Task: estimate the hybrid DFT (HSE06) result for CuGaS2 (copper thiogallate) (Pmc21) (no spin).
Answer: calculated band gap 1.88 eV
In experiments on CuGaS2 (phase not stated), the band gap is 2.53 eV (298 K, direct).

Task: estimate the hybrid DFT (HSE06) result for NCl3 (P63).
Answer: calculated band gap 3.68 eV

Task: estimate the hybrid DFT (HSE06) result for CdCN2 (cadmium carbodiimide) (R-3m).
Answer: calculated band gap 3.65 eV

Q: What does hybrid DFT (HSE06) give for BaLiP (P-6m2)?
A: The calculated band gap is 1.37 eV.

Task: estimate the DFT (r2SCAN) result for Gd3B2N4 (Immm).
Answer: calculated band gap 0.00 eV

Q: What does HSE06 with spin-orbit coupling give for CdTl2SiSe4 (I-42m)?
A: The calculated band gap is 1.04 eV.

Task: estimate the DD-r2SCANH with spin-orbit coupling result for NbSBr (R3m).
Answer: calculated band gap 0.98 eV

Task: estimate the DD-r2SCANH with spin-orbit coupling result for HfRb2I6 (P4/mnc).
Answer: calculated band gap 3.64 eV

Task: estimate the G0W0 with spin-orbit coupling result for TlIrLi2H6 (R-3).
Answer: calculated band gap 3.46 eV

Task: estimate the hybrid DFT (HSE06) result for Cs2LiTlF6 (Fm-3m).
Answer: calculated band gap 5.45 eV

Task: estimate the DD-r2SCANH with spin-orbit coupling result for NbTi2O2N3 (Cmcm).
Answer: calculated band gap 2.04 eV

Task: estimate the hybrid DFT (HSE06) result for Ge2Sb2TeSe2S2 (P-3m1).
Answer: calculated band gap 1.00 eV

Task: estimate the DFT (r2SCAN) result for BeZnSe2 (I-42d).
Answer: calculated band gap 3.16 eV

Q: What does hybrid DFT (HSE06) give for Mg6SbPN2 (I4/mmm)?
A: The calculated band gap is 1.63 eV.

Q: What does hybrid DFT (HSE06) give for antiperovskite Rb3OBr?
A: The calculated band gap is 1.61 eV.

Q: What does an optimally tuned hybrid with spin-orbit coupling give for PdRb2Se2 (Immm)?
A: The calculated band gap is 2.27 eV.